* AlGa2AuSr in Imm2, #44: r2SCAN electron occupation of the 5d subshell per gold atom 9.6, mean energy of the filled gold 5d states measured from the Fermi level -5.37 eV, electron occupation of the 4s subshell per gallium atom 1.2, mean energy of the filled gallium 4s states measured from the Fermi level -6.45 eV, electron occupation of the 4p subshell per gallium atom 2.5, mean energy of the filled gallium 4p states measured from the Fermi level -3.06 eV